Simulation summary

Crystal; Case; Method; Remark; Infrared intensity (per cell, summed over both in-plane directions) [km/mol]
Si(001)-2×1 with adsorbed H on all spectator sites; band of the symmetric Ge-H stretch of GeH3 bonded to Ge (2 modes per cell) at the reacting site after the step Ge2H6(g) → GeH3* + GeH3* (at neighbouring atoms of two dimers in one row (bare Ge and bare Ge)), 2.4 nm² supercell; GGA-PBEsol; "not checked against measurements; the product may have lower forms; rough, from few k-points"; 87